{"formula": "MgZnO2", "sg": "P4/mmm", "case": "+1.5% biaxial strain in the (001) plane", "xc": "vdW-DF-cx", "strain energy Es [meV/atom]": 4.040, "mean in-plane stress σ∥ (positive = tensile) [GPa]": 4.329}
{"formula": "HfSi7C8", "sg": "Pm", "xc": "HSE06@PBE", "theoretical Eg [eV]": 2.72}